According to rev-vdW-DF2, the reaction cyclo[CH2CH2CH2CHCHCH]* → chd* + H* on Rh(111) (chd: 1,3-cyclohexadiene) (remark: this method missed its lab check) has an E_a from the adsorbed reactant of 0.50 eV.
At the r2SCAN+rVV10//rev-vdW-DF2 level, the reaction B2* → 2 B* on Ni-terminated δ-Ni2Si(100) (axes b < a < c) (remark: the same calculation in rev-vdW-DF2 missed its lab check; the saddle has no imaginary mode on a rigid slab; the surface itself rearranges) shows an E_a from the adsorbed reactant of 0.57 eV.
At the r2SCAN+rVV10//rev-vdW-DF2 level, Al(CH2CHCH2)(CH3)(ads) → Al(CH3)(ads) + CH2CHCH2(ads) on mixed-terminated (Al/Ir) IrAl(110) (remark: the same calculation in rev-vdW-DF2 missed its lab check) shows an E_a from the adsorbed reactant of 0.23 eV.
At the RPBE//rev-vdW-DF2 level, the loss of one H atom from adsorbed CH3CH2CH2CH2 to the Ir(211) surface, leaving CH3CH2CHCH2* and H* shows an E_a from the adsorbed reactant of 0.29 eV.
At the r2SCAN+rVV10//rev-vdW-DF2 level, the reaction BC* → B* + C* on Si-terminated MnP-type RhSi(011) (axes b < a < c) (remark: the same calculation in rev-vdW-DF2 missed its lab check; only an estimate, as no saddle converged) shows an E_a from the adsorbed reactant of 2.16 eV.
According to RPBE//rev-vdW-DF2, the reaction C2H6* → 2 CH3* on Mo/N-terminated β-Mo2N(001) (remark: the reactant is unbound in this method, so this means little) has an E_a from the adsorbed reactant of 2.66 eV.
At the rev-vdW-DF2 level, the reaction Ti(N(CH3)2)2Cp(NH)* → Ti(N(CH3)2)Cp(NH)* + N(CH3)2* on N/Ti-terminated TiN(100) (remark: this method missed its lab check) shows an E_a from the adsorbed reactant of 0.53 eV.
According to optB88-vdW//rev-vdW-DF2, the reaction chd* → cyclo[CH2CHCHCHCHCH]* + H* on Ru(0001) (chd: 1,3-cyclohexadiene) (remark: the same calculation in rev-vdW-DF2 missed its lab check) has an E_a from the adsorbed reactant of 0.09 eV and a transition-state energy referenced to the vapor-phase reactant of -2.20 eV.
According to r2SCAN+rVV10//rev-vdW-DF2, splitting of chemisorbed SiBr2I into adsorbed SiBr2 and an iodine adatom on Si-terminated C54-type TiSi2(111) (remark: the same calculation in rev-vdW-DF2 missed its lab check) has an E_a from the adsorbed reactant of 0.08 eV.
At the rev-vdW-DF2 level, AlH2(N(CH3)3)* → AlH(N(CH3)3)* + H* on W(110) (remark: this method missed its lab check) shows an E_a from the adsorbed reactant of 0.11 eV.
According to r2SCAN+rVV10//rev-vdW-DF2, the dissociation step *CH3CO → *CH3 + *CO on the (0001) facet of Co (remark: the same calculation in rev-vdW-DF2 missed its lab check) has an E_a from the adsorbed reactant of 0.91 eV.
According to rev-vdW-DF2, Ta(NH2)F* → TaF* + NH2* on TaN(10-11) (ε phase, N-term.) (remark: this method missed its lab check) has an E_a from the adsorbed reactant of 0.69 eV.
According to r2SCAN+rVV10//rev-vdW-DF2, the reaction SiH2F* → SiHF* + H* on Mo(321) (remark: the same calculation in rev-vdW-DF2 missed its lab check) has an E_a from the adsorbed reactant of 0.07 eV.
According to optB88-vdW//rev-vdW-DF2, Al(iPr-amd)(C2H5)2* → Al(C2H5)2* + iPr-amd* on Al/Ni-terminated NiAl(110) (iPr-amd: N,N'-diisopropylacetamidinate) (remark: the same calculation in rev-vdW-DF2 missed its lab check; a much lower path may exist; DFT didn't follow the whole path) has an E_a from the adsorbed reactant of 1.21 eV and a transition-state energy referenced to the vapor-phase reactant of 0.06 eV.
At the optB88-vdW//rev-vdW-DF2 level, the reaction SiH2Br2* → SiH2Br* + Br* on Si-terminated TaSi2(10-12) (remark: the same calculation in rev-vdW-DF2 missed its lab check; it probably has a faster way to split) shows an E_a from the adsorbed reactant of 0.21 eV and a transition-state energy referenced to the vapor-phase reactant of -0.62 eV.
At the RPBE//rev-vdW-DF2 level, the reaction Ti(CH3CH(CH2)CH3)Cl3* → Ti(CH3C(CH2)CH3)Cl3* + H* on Al-terminated γ-TiAl(110) (remark: further bonds break past the saddle) shows an E_a from the adsorbed reactant of 0.76 eV.
At the RPBE//rev-vdW-DF2 level, the formation of SiH3* and iPr-amd* from SiH3N(C(CH3)(NCH(CH3)2))(CH(CH3)2)* on the NiSi(111) surface terminated by Ni and Si atoms (iPr-amd: N,N'-diisopropylacetamidinate) (remark: the reactant is unbound in this method, so this means little) shows an E_a from the adsorbed reactant of 0.83 eV.
According to optB88-vdW//rev-vdW-DF2, (CH3)3CNH_ads → (CH3)3CN_ads + H_ads on silicon-terminated tetragonal MoSi2(112) (remark: the same calculation in rev-vdW-DF2 missed its lab check) has an E_a from the adsorbed reactant of 1.50 eV.
At the optB88-vdW//rev-vdW-DF2 level, the reaction B2* → 2 B* on Al-terminated θ-CuAl2(001) (remark: the same calculation in rev-vdW-DF2 missed its lab check; the saddle has no imaginary mode on a rigid slab; the surface itself rearranges; the barrier may be too low, as DFT didn't follow the whole path) shows an E_a from the adsorbed reactant of 1.01 eV.
At the rev-vdW-DF2 level, the reaction COH* → CO* + H* on Al-terminated Al3Ti(110) (remark: this method missed its lab check) shows an E_a from the adsorbed reactant of 0.68 eV.
According to rev-vdW-DF2, the loss of one H atom from adsorbed H2O to the Ni(111) surface, leaving OH* and H* (remark: this method missed its lab check) has an E_a from the adsorbed reactant of 0.92 eV and a transition-state energy referenced to the vapor-phase reactant of 0.48 eV.
At the optB88-vdW//rev-vdW-DF2 level, the reaction Mo(C6H6)2* → Mo(cyclo[CCHCHCHCHCH])(C6H6)* + H* on Si-terminated Mo3Si(110) (remark: the same calculation in rev-vdW-DF2 missed its lab check; the barrier may be too low, as DFT didn't follow the whole path) shows an E_a from the adsorbed reactant of 0.70 eV and a transition-state energy referenced to the vapor-phase reactant of -0.40 eV.
According to RPBE//rev-vdW-DF2, CH2NH2(a) → CH2NH(a) + H(a) on the (110) face of CsCl-prototype RuSi terminated by both Ru and Si has an E_a from the adsorbed reactant of 1.33 eV.
At the RPBE//rev-vdW-DF2 level, the reaction (Cp)* → cyclo[CCHCHCHCH]* + H* on Si-terminated CoSi2(111) shows an E_a from the adsorbed reactant of 0.66 eV.
According to optB88-vdW//rev-vdW-DF2, the reaction Co(iPr-dad)* → Co* + iPr-dad* on Co/Si-terminated CoSi(100) (iPr-dad: 1,4-diisopropyl-1,4-diazabutadiene) (remark: the same calculation in rev-vdW-DF2 missed its lab check; the barrier may be too low, as DFT didn't follow the whole path; a much lower path may exist) has an E_a from the adsorbed reactant of 1.78 eV.
According to RPBE//rev-vdW-DF2, the reaction Hf(N(CH3)2)2(NH3)* → Hf(N(CH3)2)(NH3)* + N(CH3)2* on Hf/N-terminated HfN(100) (remark: the program warned about an electronic state) has an E_a from the adsorbed reactant of 1.29 eV.
According to RPBE//rev-vdW-DF2, Al(CH3)2BrCl* dissociation to Al(CH3)2Cl* + Br* on the Al3Sc(111) surface exposing both Al and Sc has an E_a from the adsorbed reactant of 0.16 eV.
According to rev-vdW-DF2, the reaction Al(N(CH3)2)(CH3O)* → Al(CH3O)* + N(CH3)2* on Al-terminated Al3Ta(110) (remark: this method missed its lab check) has an E_a from the adsorbed reactant of 1.05 eV.
At the RPBE//rev-vdW-DF2 level, the loss of one O atom from adsorbed CH2C(O)O to the Cu(111) surface, leaving CH2CO* and O* (remark: the top lies below the separated reactants or products) shows an E_a from the adsorbed reactant of 0.74 eV.